SnRu<sub>2</sub>Ba<sub>3</sub>O<sub>9</sub> (space group Cmmm) by SevenNet-l3i5 (machine-learned potential) → mean atomic volume 13.9 Å³ per atom
W2Mo (space group P-3m1), +1.5% biaxial strain in the (0001) plane by DFT-PBEsol → mean atomic volume 15.9 Å³ per atom